Simulation summary

Formula & Space group & Case & Method & Remark & Result \\
\hline
Mg4ZnCd3Te8 & C2, #5 & - & r2SCAN & - & ΔHf -0.80 eV atom⁻¹ \\
ScNbGe & - & thin film exposing the (001) face, ~7 Å thick, indexed on the ordered crystal's axes, outermost Sc replaced by Sb & BEEF-vdW & - & WF 3.96 eV \\
K2Te5 & C2/m, #12 & neutral potassium vacancy defect, periodic cell with 28 atoms & r2SCAN & - & mean outward relaxation of the nearest neighbours around the defect 0.013 Å; maximum change in position of a host atom 0.325 Å \\
In2Ga2S3Te3 & - & phosphorus dopant on a sulfur site (site 1 of 3) in a sheet, sublattice concentration 1/6 & r2SCAN+SOC & doubtful & WF 5.81 eV \\
Hf2Zr2VN5 & R-3m, #166 & sulfur dopant on a nitrogen site (next to 3 Hf and 3 Zr), sublattice concentration 1/20 & r2SCAN & doubtful: two programs disagree under PBEsol & substitutional energy 1.12 eV \\
FeCoNi3 & Cm & - & HSE06 & - & volume 11.4 Å³ per atom \\
SbBO3 & - & titanium dopant on an antimony site in a sheet, sublattice concentration 1/6 & LDA & doubtful & EA 3.20 eV \\
copper bismuthate & P4/ncc, #130 & platinum dopant on a bismuth site, sublattice concentration 1/8 & PBEsol & not the ground state & largest atomic spin magnetic moment 0.474 μ_B \\
VRhNiZn & P4mm, #99 & - & SCAN+rVV10 & - & N(E) within ~0.2 eV of EF 0.911 states/eV per atom; Fermi velocity averaged over the Fermi surface 2.981 10⁵ m/s \\
SrIn6Ga2 & P4/mmm & Ge substituting for Ga, 1 in 8 & PET-MAD-S 1.6 (machine-learned potential) & - & substitutional energy 0.17 eV \\
CrAg3Se4 & P-43m & Cd substituting for Ag, 16.7% Cd & BEEF-vdW & - & N(E) within ~0.4 eV of EF 0.435 states/eV per atom; near-EF spin polarization 48.16 %; M_tot per cell 3.115 μ_B; largest atomic spin magnetic moment 2.050 μ_B \\
full-Heusler Sr2AuBi & - & - & HSE06 & - & volume 31.9 Å³ per atom \\